{"compound": "α-cristobalite SiO2(101) with 4.9 single silanols per nm²", "system": "etch step (*O)3GeF + H2O(g) → (*O)2GeF(OH) + *OH (H2O breaking the Ge-O back bond; Ge in place of the reacting Si atom), 1.63 nm² cell", "method": "r2SCAN+rVV10", "Ge-O distance at the transition state (a bond that the reaction forms) [Å]": 1.87, "O-H distance at the transition state (a bond that the reaction forms) [Å]": 1.27, "scissile O–H bond length in the transition structure [angstrom]": 1.17, "scissile Ge–O bond length in the transition structure [angstrom]": 2.11, "lower bound for the imaginary wavenumber at the transition state [1/cm]": 839}
{"compound": "reaction CCHCHCHC* + O* → CCHCHCC* + OH* on the Mo(110) surface", "method": "rev-vdW-DF2", "C-H bond length in the transition state (breaking bond) [angstrom]": 1.66, "d(H–O) at the transition state for the incipient bond [angstrom]": 1.30, "rigid-slab imaginary frequency at the first-order saddle point, given as a positive number [1/cm]": 1543, "net charge on the adsorbate at the saddle point (Bader partitioning) [e]": -2.90, "zero-point energy correction to the forward activation energy [eV]": -0.16}
{"compound": "amorphous InGaZnO4 cooled from the melt at 270 K/ps", "system": "O atom (bonded to 1 In, 1 Ga and 1 Zn; 3.30 Å from the defect) at an O vacancy holding two H (charge +2; as one H on metal and a hydroxyl; the missing O was bonded to 1 In, 1 Ga and 2 Zn; nearest metals Ga at 1.8 Å, In at 2.1 Å, Zn at 2.4 Å, Zn at 2.5 Å and In at 3.5 Å)", "method": "LAK on r2SCAN geometries", "remark": "such values missed their lab check; a learned potential made the glass", "C_Q(¹⁷O) [MHz]": 5.28}
{"compound": "Dy-doped tetragonal (P42/nmc) ZrO2 with Dy on 12.5% of cation sites and compensating vacancies on 3.12% of O sites", "system": "fully relaxed, single Zr28Dy4O62 SQS", "method": "r2SCAN+rVV10", "remark": "not checked against measurements", "bulk modulus (Voigt–Reuss–Hill average) [GPa]": 189, "Hill-averaged shear modulus [GPa]": 64}